compound & space group & functional & largest ω_LO among the polar modes [1/cm] \\
\hline
Sn₃PS₄F₃ & R3 & r²SCAN & 561 \\